Calculated properties

- monoclinic BrC2KN2 (space group C2/m, #12): DFT (PBEsol) (remark: without LO-TO splitting) ω_max(Γ) 2140 cm⁻¹
- tetragonal AgIn2LiTe4 (space group I-4, #82), in the LiAgGa2Te4 lattice: r2SCAN meta-GGA (remark: without LO-TO splitting) ω_max(Γ) 391 cm⁻¹
- trigonal PtS10Sn2Ti2 (space group P-3m1, #164): rVV10 (remark: without LO-TO splitting) ω_max(Γ) 356 cm⁻¹
- cubic GaHfIrMg (space group F-43m, #216): HSE06 hybrid DFT (remark: without LO-TO splitting) ω_max(Γ) 311 cm⁻¹
- trigonal S3SeTe4Zn8 (space group P3m1, #156): Stillinger-Weber (force field) (remark: without LO-TO splitting) ω_max(Γ) 416 cm⁻¹
- orthorhombic Fe2Ge4IrRuSr2 (space group C222, #21): DFT (PBEsol) (remark: without LO-TO splitting) ω_max(Γ) 288 cm⁻¹
- orthorhombic Si7Sn (space group Amm2, #38): DFT (PBEsol) (remark: without LO-TO splitting) ω_max(Γ) 487 cm⁻¹
- rhombohedral Hg4Se2Te3Zn (space group R3m, #160), (11-20) biaxial strain, ε∥ = -3%, ε⊥ = 0: Stillinger-Weber (force field) (remark: without LO-TO splitting) ω_max(Γ) 307 cm⁻¹
- tetragonal Al2As3In2Sb (space group P-4m2, #115), under uniaxial strain of +1.5% in the [001] direction: MACE-MPA-0 (machine-learned potential) (remark: without LO-TO splitting) ω_max(Γ) 319 cm⁻¹
- trigonal Al2GaIn3Sb6 (space group P3m1, #156): DFT (PBEsol) (remark: without LO-TO splitting) ω_max(Γ) 311 cm⁻¹
- tetragonal CdLa2Mg (space group P4/mmm, #123): r2SCAN meta-GGA (remark: without LO-TO splitting) ω_max(Γ) 197 cm⁻¹
- cubic Cs3NaS (space group Pm-3m, #221): DFT (PBEsol) (remark: without LO-TO splitting) ω_max(Γ) 119 cm⁻¹
- monoclinic BaBeO4Sn (space group Cm, #8): DFT (PBEsol) (remark: without LO-TO splitting) ω_max(Γ) 798 cm⁻¹
- Pb4GeSe3Te2 (space group R3m): HSE06 hybrid DFT (remark: without LO-TO splitting) ω_max(Γ) 156 cm⁻¹
- monoclinic Cl4HgPbTl2 (space group C2/m, #12): DFT (PBEsol) (remark: without LO-TO splitting) ω_max(Γ) 196 cm⁻¹
- orthorhombic Ca2Cl5Rb (space group Immm, #71), at p = 1.5 GPa: r²SCAN+D3(BJ) (remark: without LO-TO splitting) ω_max(Γ) 286 cm⁻¹